Computed values

NbIr4Al5 (P4/mmm) by DFT-PBEsol → bulk modulus 218 GPa
Co2MoTi3 (P4/mmm, no. 123) by MACE-MPA-0 (machine-learned potential) → bulk modulus 165 GPa
Mo3W (Fm-3m, no. 225) by DFT-r2SCAN → bulk modulus 284 GPa
Ag6BiPSe8 (F-43m, no. 216) by PET-OMAD-S (machine-learned potential) → bulk modulus 50 GPa
Hg5SeTe4 (Cm, no. 8) by Stillinger-Weber (force field) → bulk modulus 44 GPa
Cu2PdPt8 (C2/m, no. 12) by EAM (force field) → bulk modulus 266 GPa
C3Cr2Ta2 (C2/m, no. 12) by DFT-PBEsol → bulk modulus 269 GPa
CaCu2GaGe (Imm2, no. 44) by MACE-MPA-0 (machine-learned potential) → bulk modulus 69 GPa
AuAsO4 (C2/c) by N12 (remark: doubtful: it relaxed to a cell whose proportions differ from the given one's by over 8%) → bulk modulus 26 GPa
Cu2GeS2Se (Imm2, no. 44) by SevenNet-0 (machine-learned potential) → bulk modulus 67 GPa
Ca3MgB16 (Pm) by MACE-MPA-0 (machine-learned potential) → bulk modulus 157 GPa
GeS2Sc5Se3 (Cm, no. 8) by DFT-r2SCAN → bulk modulus 76 GPa